First-principles data

compound	space group	system	method	remark	isotropic ¹²⁵Te hyperfine coupling a [MHz]	anisotropic ¹²⁵Te hyperfine constant b (A∥ = a + 2b) [MHz]
zinc-blende GaP	F-43m	Si on Ga's site next to Te on P's site, charge +1, spin 1/2, about C3v symmetry, nucleus: Te with 3 Ga at 2.64 Å and 1 Si at 2.87 Å, part of the defect, 2.87 Å from the atom with the most spin	DD-PBE0 on HSE06 geometries	this charge is never the stable one; the isotropic part lacks core polarization	-1175	-24.7
monoclinic HfO2	P21/c	Te on O's site, charge +1, spin 1/2, on the O site with 3 Hf at a mean 2.08 Å, about C1 symmetry, nucleus: Te with 2 O at 2.43 to 2.63 Å and 4 Hf at 2.58 to 2.93 Å, part of the defect and with the most spin	HSE06 hybrid DFT	this charge is never the stable one; the isotropic part lacks core polarization; in a test radical the isotropic part was over 25% off the all-electron value	-80.5	-743
monoclinic zirconium(IV) oxide	-	substitutional Te on the O site (Te(O)), charge +1, spin 1/2, on the O site with 3 Zr at a mean 2.09 Å, about C1 symmetry, nucleus: Te with 2 O at 2.40 to 2.64 Å and 4 Zr at 2.60 to 2.96 Å, part of the defect and with the most spin	DD-PBE0 on HSE06 geometries	this charge is never the stable one; the isotropic part lacks core polarization	-159	-690